Calculated properties

The (331) surface of Ga1 Os2 V1 in Fm-3m was studied in DFT-r2SCAN, where its surface energy γ equals 2.92 J m-2.
The (120) surface of Se2 V1 in Pnnm was studied in r2SCAN+rVV10, where its surface energy γ equals 0.72 J m-2.
Within r2SCAN+rVV10, the (011) surface of Mg2HfSn2Se8 in P212121 is found to have a surface energy γ of 0.45 J m-2.
Within DFT-r2SCAN, the (210) surface of N1 Zr2 in P4/mmm is found to have a surface energy γ of 1.99 J m-2.